Calculated properties

Formula, Space group, Case, Theory, Remark, Result, expt.
Ga2S2Te, I4_1md, "-3.6% biaxial strain in the (001) plane, other dimensions held", DFT-PBEsol, -, mean distance to the nearest neighbour 2.347 Å; shortest distance from Ga to its first shell of neighbours 2.297 Å; longest distance from Ga to its first shell of neighbours 2.544 Å, -
Pb2HfTiO6, Fm-3m, -1% biaxial strain in the (001) plane, MACE-MPA-0 (machine-learned potential), -, volume 13 Å³ per atom, -
B2S2Te, I41md, at 4.5 GPa, DFT-PBEsol, -, volume 15 Å³ per atom, -
TiMoN2, R-3m, -, AM05, -, density of states within about 0.2 eV of the Fermi level 0.564 states/eV per atom; mean Fermi velocity 5.213 10⁵ m/s, -
Nb4AsP3, C2, -, PET-MAD-S 1.6 (machine-learned potential), -, volume 16 Å³ per atom, -
GaAlAsSb, P3m1, -, DFT-PBE, without LO-TO splitting, top optical phonon 343 cm⁻¹, -
Ge5Si, P3m1, -, GW (G₀W₀@PBE), "doubtful: the step to a band edge, which was taken from another method's bands, may not hold here", calculated band gap 0.6 eV, -
Ta2CrC3, P-3m1, -, LDA (VWN), -, density of states within about 0.2 eV of the Fermi level 0.501 states/eV per atom; spin polarisation near the Fermi level 34.15 %; largest spin moment on one atom 1.412 μB, -
KRbMn2F6, Fm-3m, -, DFT-PBEsol, -, calculated smallest direct gap 2.649 eV, -
Pt, Fm-3m, -, revPBE, -, elastic constant C44 67.73 GPa; Poisson's ratio (Hill average) 0.390; longitudinal speed of sound in a polycrystal 3.869 km/s; transverse speed of sound in a polycrystal 1.645 km/s; elastic Debye temperature 220.6 K, "C44 = 76.5 GPa (fcc), Poisson's ratio = 0.39 (298 K, annealed), longitudinal speed of sound = 3.96 km/s (polycrystal, 293 K), transverse speed of sound = 1681 m/s (polycrystal, 293 K), Debye temperature = 233 K (calorimetric, low temperature)"
K4NiPdAs4, C2/m, -, DFT-PBEsol, -, lattice constant a 14.15 Å; lattice constant b 6.457 Å; lattice constant c 5.819 Å; density 3.881 g/cm³; mean distance to the nearest neighbour 2.735 Å; β of the conventional cell 91.61 °, -
rock-salt BaO, Fm-3m, -, DFT-PBE, -, mean electronic relative permittivity 4.176; long-wavelength refractive index (mean over directions) 2.044; birefringence (extraordinary less ordinary index) 0.000, "electronic permittivity = 3.9 (from n squared), refractive index = 1.98 (at 589 nm, made by fusion)"
InAlTe2, R-3m, +2.4% uniaxial strain along [11-20], DFT-PBE, -, mean transverse strain -0.888 %, -
MnFe2PdNi12, R-3m, -, PET-OMat-S (machine-learned potential), -, bulk modulus 178 GPa, -
Sc3NSe3, P-62m, "+3% uniaxial strain along [11-20], other dimensions held", CHGNet 0.3.0 (machine-learned potential), -, "energy relative to the unstrained cell 5.210 meV/atom; uniaxial stress, positive in tension 2.931 GPa", -
lithium hexafluorostannate, P-31m, +0.5% uniaxial strain along [11-20], DFT-r2SCAN, -, mean electron mass 0.79 electron masses, -